First-principles data

formula  system  theory  remark  thermochemical threshold energy at 0 K [eV]
F⁻ formation from gaseous Si2F6 by electron-induced ion-pair dissociation, leaving SiF3SiF2⁺  parent molecule: hexafluorodisilane  PBE0-D3(BJ)//ωB97X-D3(BJ)  not checked against measurements  11.70
dissociative electron attachment to gas-phase Zr(NH2) giving Zr⁻ + NH2  -  PBE0-D3(BJ)//ωB97X-D3(BJ)  not checked against measurements; a ground state's spin is unsure; an atom's spin-orbit lowering may be too small  3.40